## RuO₄ on unpassivated GaAs(110), adsorbed as the whole molecule, 0.74 per square nanometre
r²SCAN+rVV10 results
remark: partly dissociated, with a bond stretched by over 18%; a bond of the surface opens
shortest bond from adsorbate Ru to surface As: 2.60 Å
shortest bond from adsorbate O to surface Ga: 1.89 Å
shortest bond from adsorbate O to surface As: 1.88 Å
largest change in Ru-O bond length on adsorption: 0.330 Å